Computed values

formula	case	theory	remark	result
S vacancy near the h-BN/monolayer MoS2 interface	1.5 Å into the monolayer MoS2 from interface 2, at a site bonded to 3 Mo	TASK	one site in one model; shallow levels aren't counted; includes a wider rearrangement of the stack; a broken-symmetry spin state	most stable charge state for EF at the valence band maximum of monolayer MoS2 0.00 e; thermodynamically stable charge state q at EF = Ec of monolayer MoS2 -1 e
amorphous In-Ga-O with In:Ga = 1:5	Ga atom (with a share of the trapped electrons; neighbours O at 1.84, 1.89 and 2.03 Å; nearest metal Ga at 2.57 Å; 1.54 Å from the defect) at an O vacancy (charge 0; the missing O was bonded to 3 Ga; nearest metals Ga at 1.4 Å, Ga at 1.5 Å, Ga at 2.3 Å, Ga at 2.7 Å and Ga at 3.4 Å)	r2SCAN ΔSCF	not checked against measurements; a learned potential made the glass; includes a lasting rearrangement of the glass	Ga 2p core-level shift (CLS) from the mean Ga binding energy in the pristine film -0.14 eV
HNEt2 adsorbed on hydroxylated monoclinic ZrO2(-111), with 4.5 bridging OH per nm²	coverage 0.75 per nm², intact	r2SCAN+rVV10	-	shortest bond from adsorbate N to surface Zr 2.47 Å; largest C-N bond length change upon adsorption 0.025 Å; largest C-H bond length change upon adsorption -0.015 Å
amorphous Si2N2O	reaction Si-O + NH3 → Si-NH2 + H-O of one molecule with one Si-O bond, at one 1.67 Å bond picked for a low product, with the attacked Si bonded to 2 O and 2 N, and the leaving O to 2 Si at an angle of 89° to the bond	r2SCAN on r2SCAN+rVV10 geometries	barely checked against measurements; a learned potential made the glass; probably about 0.2 eV too low, to judge by coupled cluster on molecules; a higher saddle may lie on the way	barrier height ΔE‡ relative to the infinitely separated molecule and glass 2.75 eV; ΔE‡ relative to the molecule's lowest minimum beside the bond 1.92 eV
Zr(NEtMe)4 adsorbed on bare C54-TiSi2(001)	coverage 0.64 per nm², intact	rev-vdW-DF2	the thin slab distorts; the surface is metastable, as it has a lower form; a bond of the surface opens	shortest bond from adsorbate Zr to surface Si 2.71 Å
RuF(CO)⁻ formation by electron attachment to gas-phase RuF2(CO) with loss of a neutral fluorine atom	-	r2SCAN-D4//ωB97X-D3(BJ)	not checked against measurements	0 K thermochemical threshold energy 2.12 eV
3C-SiC (F-43m) with Sb on 3.7% of the C sites (1.8×10²¹ cm⁻³)	periodic array of neutral dopants, at the undoped r2SCAN lattice, no spin-orbit coupling	TASK on r2SCAN geometries	not checked against measurements	Ω_cell × rms electron–dopant matrix element Mkk′ for k and k′ 0.96 Å⁻¹ apart at 0.89 eV from the band edge 130 eV Å³
gaseous Mo(NH2)3⁻	triplet, anion of: triamidomolybdenum	PBE0-D3(BJ)//ωB97X-D3(BJ)	the singlet is spin-contaminated, so the true gap is probably about twice this	relative electronic energy of the singlet (triplet = 0) 0.50 eV